Calculated properties

## monoclinic Mo-Ru-Co-Ni compound Mo₄Ru₆CoNi [No. 8]
r²SCAN results
minimum distance from Ru to its nearest neighbors: 2.535 angstrom
longest Ru–neighbour distance in the first coordination sphere: 2.742 angstrom

## monoclinic TaMoRu₂Ni₂Si₆ [No. 8]
r²SCAN results
minimum distance from Ru to its nearest neighbors: 2.425 angstrom
longest Ru–neighbour distance in the first coordination sphere: 2.544 angstrom